PBEsol gives LaRhGa4Ge2 [P4/mmm] an average volume per atom of 18.6 Å³/atom.
r2SCAN+rVV10 gives Cr_Nb in tetragonal HfNb2Mo intermetallic [P4/mmm] (1-in-16 replacement) a substitution energy E_sub of 0.94 eV.
OFR2 predicts that rhombohedral barium hafnium arsenide (BaHfAs2) [R-3m] has a DOS within ~0.4 eV of EF of 0.176 states/eV per atom.
HISS+SOC predicts that the (10-11) facet of trigonal radium cadmium antimonide (RaCd2Sb2) [P-3m1] (thickness t = 11.1 Å) has a theoretical electronic band gap of 1.06 eV.
PBEsol predicts that Cu_i^0 in orthorhombic copper manganese germanide (CuMn2Ge2) [Pmma] (30-site supercell) has a DOS within ~0.4 eV of EF of 0.599 states/eV per atom, a spin polarisation near the Fermi level of -10.74 %, a total magnetization of the cell of 20.2 Bohr magnetons and a largest atomic spin magnetic moment of 1.956 Bohr magnetons.
PBEsol predicts that β-zirconium monosilicide has a DOS within ~0.2 eV of EF of 0.268 states/eV per atom and a Fermi velocity averaged over the Fermi surface of 4.922 10⁵ m/s.
BEEF-vdW gives hexagonal YNiZn4 intermetallic [P-6m2] a DOS within ~0.4 eV of EF of 0.542 states/eV per atom.
vdW-DF3-opt1 gives tetragonal Ga4 Ge1 Se2 Si1 [I-4] an average volume per atom of 23.3 Å³/atom.
r2SCAN gives Cr_Ti in cubic Laves phase TiCo2 (1-in-8 replacement) a DOS within ~0.4 eV of EF of 1.001 states/eV per atom, a spin polarisation near the Fermi level of -34.22 %, a total magnetization of the cell of 20.28 Bohr magnetons and a largest atomic spin magnetic moment of 3.136 Bohr magnetons.
LAK gives tetragonal Ge1 Hf2 O8 Zr1 [I-42m] a theoretical width of the largest electronic gap close to EF of 4.939 eV and a theoretical energy separation between the highest filled and lowest empty states of 4.939 eV.
PET-MAD-S 1.6 (machine-learned potential) gives the (010) facet of monoclinic Sr4Ca3Au2 intermetallic [C2/m] (thickness t = 6.2 Å) a surface formation energy of 0.54 J/m^2.
WC predicts that a neutral F vacancy in TlPdF3 [Pm-3m] (40-atom cell, from the pure elements) (remark: doubtful: it includes the strain energy of another functional's geometry) has a ΔEf of 3.30 eV.
SG4 predicts that monoclinic barium lanthanum aluminum sulfide (BaLaAlS4) [P2_1/m] has a theoretical width of the largest electronic gap close to EF of 1.528 eV and a theoretical energy separation between the highest filled and lowest empty states of 1.528 eV.
As measured, undoped AgAlS2 (chalcopyrite, I-42d) has a band gap of 3.13 eV. PBEsol predicts that Cr_Ag in trigonal AgAlS2 (silver aluminium sulfide) [P3m1] (1-in-9 replacement) has a theoretical width of the largest electronic gap close to EF of 0.666 eV and a theoretical energy separation between the highest filled and lowest empty states of 0.666 eV.
PET-OMat-S (machine-learned potential) gives a neutral Mn-on-Pt antisite (next to 1 Fe, 3 Mn and 8 Ni) in Mn3FePt2Ni6 [Pmm2] (24-atom cell, from the pure elements) a ΔEf of 0.83 eV.
PET-OMat-S (machine-learned potential) predicts that Sb_Sn in monoclinic Pd6SnBi2 intermetallic [Cm] (1-in-4 replacement) has a substitution energy E_sub of 0.39 eV.
PBEsol gives the (11-20) facet of rhombohedral lead cadmium tin telluride (Pb2CdSnTe4) [R3m] (thickness t = 6.7 Å) a valence band maximum below the vacuum level of 4.63 eV.
Experiment gives MgTe (P63mc) a band gap of 3.49 eV (β, wurtzite, direct). r2SCAN predicts that wurtzite magnesium telluride [P6_3mc] has a theoretical width of the largest electronic gap close to EF of 3.158 eV and a theoretical energy separation between the highest filled and lowest empty states of 3.158 eV.
PBEsol+DMFT predicts that Cl_O in rhombohedral barium lanthanum ruthenium oxide (Ba2LaRuO6) [R-3] (1-in-18 replacement) (remark: not the ground state) has a largest long-lived d-shell local moment in the paramagnetic state of 2.476 Bohr magnetons and a largest instantaneous d-shell moment m_inst of 2.770 Bohr magnetons.
rVV10 predicts that a 2D form of orthorhombic SiTe (silicon monotelluride) [Cmc2_1] (2L) has a conduction band minimum below the vacuum level of 4.31 eV.
r2SCAN gives a neutral V-on-Mo antisite in V6MoFe [Pm-3] (32-atom cell) an average outward relaxation of the first-neighbor shell around the defect of -0.026 Å and a maximum change in position of a host atom of 0.030 Å.
r2SCAN gives AgCuCdGeSe4 [I-4] a cell parameter a of 5.890 Å and a c-axis lattice parameter of 11.38 Å.
r2SCAN+SOC predicts that V_Te^0 (next to 5 Ag and 1 Sb) in monoclinic Ag3 Sb1 Te4 [C2/m] (24-site supercell) has a DOS within ~0.4 eV of EF of 0.416 states/eV per atom.
HSE06 predicts that Ir_Ni in hexagonal BaNiO3 (barium nickelate) [P6_3mc] (1-in-6 replacement) (remark: doubtful) has a theoretical width of the largest electronic gap close to EF of 1.839 eV.